Simulation summary

With HSE06+D3(BJ), we obtain for a neutral S(i) center in triclinic Pt4S2Se3Te3 [P1, no. 1] (24-atom supercell, referenced to the pure elements) (remark: doubtful: it includes the strain energy of another functional's geometry) an energy of formation of 0.58 eV.

Calculations on monoclinic PbCO2Cl (110) [C2/m, no. 12] (12.4 Å thick) with LDA yield an ionisation energy of 6.85 eV.

With GW (G0W0 from r²SCAN), we obtain for monoclinic In3GaAl4Sb8 [Pm, no. 6] a theoretical energy gap of 1.06 eV.

With PBEsol, we obtain for orthorhombic Pb8Te7Se [Fmm2, no. 42] an average distance between Se and its 6 nearest neighbours of 3.121 angstrom.

With r²SCAN, we obtain for trigonal Pb3P2Se6 [P-3, no. 147] a volume per atom of 28.9 Å³ per atom.

With PBEsol, we obtain for orthorhombic Co3Ni3In2 [Fmmm, no. 69] a volume per atom of 12.5 Å³ per atom.

With r²SCAN, we obtain for a Bi(As) center in tetragonal Hf2Ni9As [P4/mmm, no. 123] (sublattice concentration 1/4) a ΔE_sub of 1.55 eV.

With HSE06, we obtain for a neutral Va(La) center in trigonal La2RhPtP2 [P3m1, no. 156] (54-atom supercell, referenced to the pure elements) (remark: doubtful: it includes the strain energy of another functional's geometry) an energy of formation of 5.11 eV.

With r²SCAN, we obtain for triclinic copper(II) tantalate (001) [P-1, no. 2] (5.9 Å thick) (remark: not the ground state) a surface energy per unit area of 1.37 J m-2.

Calculations on the (100) surface of Mg2Ru2Sn [P4/mbm] (6.6 Å film) with SG4 (remark: doubtful: it includes the strain energy of another functional's geometry) yield a surface energy per unit area of 1.70 J m-2.

With r²SCAN, we obtain for orthorhombic Au3Cu2 (001) [Immm, no. 71] (22.5 Å thick) a surface energy per unit area of 1.13 J m-2. As measured, Cu0.4Au0.6 (alloy) has a mean surface energy of 0.91 J/m² (1123 K).

With r²SCAN, we obtain for a Ga(Sn) center in monoclinic K2SnHfSe4 [P2/m, no. 10] (sublattice concentration 1/4) (remark: doubtful) a ΔE_sub of 0.27 eV.

With HSE06+D3(BJ), we obtain for a neutral O(i) center in monoclinic TaSn3SSe7 [Pm, no. 6] (24-atom supercell, referenced to the pure elements) (remark: doubtful: it includes the strain energy of another functional's geometry) an energy of formation of -1.24 eV.

Calculations on orthorhombic Cu3BiS4 (110) [Pmn2_1, no. 31] (9.9 Å thick) with r²SCAN yield a N(E) within ~0.2 eV of EF of 0.679 states/eV per atom.

Calculations on cubic MgRhPdZn (110) [F-43m, no. 216] (6.4 Å thick) with PBEsol yield a surface energy per unit area of 1.66 J m-2.

With HSE06, we obtain for tetragonal Ca2AuGa (110) [P4/mmm, no. 123] (10.1 Å thick) (remark: doubtful: it includes the strain energy of another functional's geometry) a surface energy per unit area of 0.62 J m-2.

Calculations on monoclinic Li2Ba2ThS5 [C2/m, no. 12] with PBEsol yield a reciprocal of the direction-averaged inverse hole effective mass of 0.678 mₑ.

Calculations on tetragonal Ti2CoPd [P4/mmm, no. 123] with EAM (force field) yield a softest optical mode frequency at q = 0 (negative if unstable) of 117.3 cm^-1.

Calculations on a neutral In(i) center in monoclinic In5As2Sb3 [C2/m, no. 12] (supercell size: 30 atoms) with HSE06 yield a N(E) within ~0.4 eV of EF of 0.377 states/eV per atom.

With PBEsol, we obtain for orthorhombic TaW2B4 [Immm, no. 71] a B0 of 345 GPa.

With r²SCAN, we obtain for monoclinic Y2SnTe4 (001) [C2/m, no. 12] (13.5 Å thick) a surface energy per unit area of 0.88 J m-2.

With HISS, we obtain for hexagonal cobalt (0001) [P6/mmm, no. 191] (8.0 Å thick) (remark: doubtful: the cells may be in different spin or electronic states, so their differences needn't come from the stated change) a net spin moment of 1.93 μ_B/atom.

Calculations on rhombohedral BaMgSeSO8 [R3, no. 146] with r²SCAN yield a CBM effective mass of 0.74 mₑ.

Calculations on a neutral Va(Se) center (site 3 of 3) in trigonal Zr2TiSe6 [P-3m1, no. 164] (supercell size: 36 atoms) with HSE06+D3(BJ) yield a theoretical maximum gap around the Fermi energy of 0.458 eV and a theoretical HOMO-LUMO gap of 0.000 eV.